{"compound": "aluminum nitride", "system": "C on the N site complexed with S on the N site, q = +1, point group Cs", "method": "HSE06 at r²SCAN's lattice", "⟨d(C–Al)⟩ over 3 Al neighbors of the defect C [Å]": 1.934}